Computed values

trigonal AsCuS2 (P3m1, no. 156)
functional: PBEsol
remark: without LO-TO splitting
highest Γ-point phonon frequency: 349 cm-1

tetragonal CS2Zr2 (I4/mmm, no. 139)
functional: r2SCAN+D3(BJ)
remark: doubtful
c: 10.74 Å